Simulation summary

According to PBEsol, SrPbPt2F12 (R-3m) (remark: doubtful) has an electron effective mass of 1.32 m₀.
According to r2SCAN, GaAlAsSb (Pmc2_1, orthorhombic) has an electron effective mass of 0.09 m₀.
According to rev-vdW-DF2, CdSbSe2I (C2/m, monoclinic) has an electron effective mass of 0.26 m₀.
At the r2SCAN+D4 level, CuTeSeCl (P2_1/c, monoclinic) (remark: doubtful) shows an electron effective mass of 0.86 m₀.